formula & space group & case & functional & remark & result \\
\hline
Co₃PtNi₂(11-20) & P3m1, no. 156 & thickness t = 3.8 Å & HSE & doubtful: it includes the strain energy of another functional's geometry & surface energy 1.7 J/m² \\
La₃FeAu & C2/m, no. 12 & - & HSE & - & net magnetic moment 0.5 μB per atom \\
BaZnGa & P6₃/mmc, no. 194 & - & r2SCAN+SOC & - & density of states within about 0.4 eV of the Fermi level 0.777 states/eV per atom \\
Ta2RuNi5 & Cmmm & - & HSE & - & formation energy -0.3 eV per atom \\
SrMg₂Ag₉ & C2/m, no. 12 & Cd(Ag) (site 1 of 3), substitution level 1/27 & r²SCAN & - & substitution energy -0.1 eV \\
ordered Hf₀.₆Ti₀.₄N & I4/mmm, no. 139 & Sn(Hf) (site 2 of 2), substitution level 1/15 & r²SCAN & doubtful & substitution energy 6.7 eV \\
Pb2SSe & I41/amd & - & optB86b-vdW & doubtful: it includes the strain energy of another functional's geometry & formation energy -0.6 eV per atom \\
ZrTi₂Pt₄Si₄ & Imm2, no. 44 & - & r²SCAN & - & bulk modulus 197 GPa \\